Simulation summary

formula; symmetry; functional; Fermi-level density of states [per eV per atom]
K3Ce2ThSe6; C2/m, No. 12; r2SCAN+rVV10; 0.68
ZrGa2; Imma, No. 74; DFT-r2SCAN; 0.15
Sc5Zr5Ge6; Amm2, No. 38; DFT-r2SCAN; 0.39
YCu4P3; P4/mmm; DFT-r2SCAN; 0.14